DFT results

alpha-IrSn4, single bismuth impurity atom
functional: DFT (r2SCAN)
remark: it replaces Sn; with a chemical potential of 0.0 eV for the replaced atom
heat of solution ΔH_sol from the pure element: 0.37 eV